Simulation summary

Calculations on a rhombohedral BaNiF6 (10-10)/monoclinic HfZrO4 (001) [ferroelectric hafnia (100)] junction with r2SCAN+rVV10 yield a work of separation of 1.25 J/m², a shortest distance across of 1.82 Å and an interface dipole of -0.554 eV.

Calculations on tetragonal ScZr2Bi in P4/mmm with r2SCAN+rVV10 yield a shear modulus of 36 GPa and a Young's modulus of 96 GPa.

Calculations on Fm-3m NaCl(100) on Pa-3 RuS2(100) with r2SCAN+rVV10 yield a work of separation of 0.649 J/m², a shortest distance across of 2.67 Å and an interface dipole of -1.52 eV.

With r2SCAN+rVV10, we obtain for P-3m1 MgI2(0001) on Fm-3m HfO2(111) a work of separation of 0.252 J/m², a shortest distance across of 3.29 Å and an interface dipole of -0.0339 eV.